Computed values

Ca2VN3 (calcium vanadium nitride) (Cmc21) was studied in r2SCAN meta-GGA, where its lattice constant a equals 11.00 Å, its lattice constant b equals 6.392 Å and its lattice constant c equals 5.132 Å.
A Zr atom occupying a La lattice site (ZrLa) (site 2 of 4) in LaP2 (lanthanum phosphide) (Cc) (1 in every 8 substituted) was studied in DFT (PBEsol), where its lattice constant a equals 12.26 Å, its lattice constant b equals 13.67 Å, its lattice constant c equals 8.675 Å, its mean distance from the doped site to its 9 nearest neighbours equals 2.821 Å and its change in volume per atom equals -3.607 %.
Pd7Cu intermetallic (Fm-3m) was studied in r2SCAN meta-GGA, where its lattice constant a equals 7.752 Å.
Within r2SCAN meta-GGA, Bi substituting for Se (next to 3 Mg and 1 Zn) in MgCd2ZnSe4 (P3m1) (1 in 16) is found to have a lattice constant a of 4.229 Å, a lattice constant c of 14.06 Å, a mean distance from the doped site to its 4 nearest neighbours of 2.761 Å and a change in volume per atom of 2.096 %.
Sc5IrIn4 intermetallic (P4/mmm) was studied in DFT (PBEsol), where its lattice constant a equals 3.163 Å, its lattice constant c equals 20.55 Å, its density equals 7.079 g/cm³, its mean distance to the nearest neighbour equals 2.993 Å and its shortest distance between two atoms equals 2.763 Å.
Within DFT (PBEsol), Cr substituting for V in Cs2KVCl6 (Fm-3m) (1 in 4) is found to have a lattice constant a of 10.58 Å, a mean distance from the doped site to its 6 nearest neighbours of 2.330 Å and a change in volume per atom of -0.331 %.
A Re atom occupying a Mg lattice site (ReMg) in monoclinic MgWO4 (1 in every 4 substituted) was studied in r2SCAN meta-GGA, where its lattice constant a equals 4.662 Å, its lattice constant b equals 5.676 Å, its lattice constant c equals 4.979 Å, its mean distance from the doped site to its 6 nearest neighbours equals 2.030 Å and its change in volume per atom equals 0.481 %.
Within r2SCAN meta-GGA, a W atom occupying a Cu lattice site (WCu) in CuAlTe2 (copper aluminum telluride) (I-42d) (1 in every 8 substituted) is found to have a lattice constant a of 6.067 Å, a lattice constant c of 12.05 Å, a mean distance from the doped site to its 4 nearest neighbours of 2.619 Å and a change in volume per atom of 1.193 %.
Au7CuSn8 intermetallic (P-3m1) was studied in r2SCAN meta-GGA, where its lattice constant a equals 4.335 Å and its lattice constant c equals 22.03 Å.
Mo6PtNi (P4/mmm) was studied in r2SCAN meta-GGA, where its lattice constant a equals 3.914 Å and its lattice constant c equals 7.746 Å.
Within r2SCAN meta-GGA, MgScPtCu intermetallic (F-43m) is found to have a lattice constant a of 6.395 Å.
Measurements on LiF (Fm-3m) find a = 4.01 Å and a density of 2.638 g/cm³ (halite type, X-ray density). LiF (Fm-3m) was studied in r2SCAN meta-GGA, where its lattice constant a equals 3.976 Å, its density equals 2.741 g/cm³, its mean distance to the nearest neighbour equals 1.988 Å and its mean distance from Li to its 6 nearest neighbours equals 1.988 Å.
Within r2SCAN meta-GGA, a Ru atom occupying a Mg lattice site (RuMg) in NiAs-type MgTe (1 in every 24 substituted) is found to have a lattice constant a of 4.201 Å, a lattice constant c of 6.800 Å, a mean distance from the doped site to its 6 nearest neighbours of 2.801 Å and a change in volume per atom of -1.266 %.
SrMgCu2Zn2 intermetallic (P-3m1) was studied in r2SCAN meta-GGA, where its lattice constant a equals 4.312 Å, its lattice constant c equals 7.233 Å, its density equals 5.273 g/cm³, its mean distance to the nearest neighbour equals 2.688 Å and its shortest distance between two atoms equals 2.491 Å.
Mg2ZnAs2 (magnesium zinc arsenide) (P3m1) was studied in r2SCAN meta-GGA, where its lattice constant a equals 4.138 Å and its lattice constant c equals 6.730 Å.
Within r2SCAN meta-GGA, N substituting for O in Ba2CdPoO6 (Fm-3m) (1 in 24) is found to have a lattice constant a of 8.559 Å, a mean distance from the doped site to its 2 nearest neighbours of 2.162 Å and a change in volume per atom of 0.687 %.
A Zn atom occupying a Mg lattice site (ZnMg) (4-fold site) in Mg2ScCu intermetallic (P4mm) (12.5% Zn substitution) was studied in r2SCAN meta-GGA, where its lattice constant a equals 3.146 Å, its lattice constant c equals 7.669 Å, its mean distance from the doped site to its 4 nearest neighbours equals 2.579 Å and its change in volume per atom equals -2.941 %.
Within r2SCAN meta-GGA, B5N3P2 (R3m) is found to have a lattice constant a of 2.835 Å and a lattice constant c of 35.17 Å.
Within r2SCAN meta-GGA, a S atom occupying a Te lattice site (STe) (next to 4 Hg) in CdHgSeTe (P-4m2) (1 in every 8 substituted) is found to have a lattice constant a of 4.483 Å, a lattice constant c of 12.57 Å, a mean distance from the doped site to its 4 nearest neighbours of 2.598 Å and a change in volume per atom of -1.968 %.
Within r²SCAN+D3(BJ), Sn4PtS8Se2 (Cm) is found to have a lattice constant a of 22.21 Å, a lattice constant b of 3.673 Å and a lattice constant c of 8.768 Å.
RaPdO2 (radium palladium oxide) (Cmcm) was studied in HSE06 hybrid DFT, where its lattice constant a equals 5.986 Å, its lattice constant b equals 9.340 Å and its lattice constant c equals 5.347 Å.
NbFeIrNi intermetallic (Pmmm) was studied in r2SCAN meta-GGA, where its lattice constant a equals 3.749 Å, its lattice constant b equals 3.779 Å and its lattice constant c equals 3.781 Å.
InB4Sb5 (Cm) was studied in DFT (PBEsol), where its lattice constant a equals 6.658 Å, its lattice constant b equals 19.65 Å and its lattice constant c equals 3.770 Å.
Ca2RuRhO6 (calcium ruthenium rhodium oxide) (C2/m) was studied in DFT (PBEsol), where its lattice constant a equals 9.665 Å, its lattice constant b equals 3.120 Å, its lattice constant c equals 7.227 Å, its density equals 5.794 g/cm³, its mean distance to the nearest neighbour equals 2.043 Å and its β of the conventional cell equals 90.22 °.